Computed values

Crystal	Space group	Method	Result	experimental value
NaMgAs	Pnma	DD-RSH-CAM with spin-orbit coupling	calculated band-gap energy 2.09 eV	-
cubic Hf3N4	I-43d	r²SCAN	calculated Eg^dir 1.36 eV	band gap 1.8 eV (cubic Th3P4 type, nearly direct; spectroscopy combined with theory, soft X-ray spectroscopy)
Ni4IrTe4	Fm-3m, No. 225	GGA-PBEsol	formation energy per atom -0.09 eV atom⁻¹	-
FeVF8	P21	r2SCAN+rVV10	calculated Eg^dir 2.32 eV	-